Simulation summary

crystal & space group & system & theory & relative total energy ΔE of the rutile structure [meV atom⁻¹] \\
\hline
CaH2 & Fm-3m & - & r2SCAN & 98 \\
antifluorite lithium telluride & - & - & r2SCAN & 118 \\
PdAl₂ & Fm-3m, no. 225 & type: rutile & revTPSS & 341 \\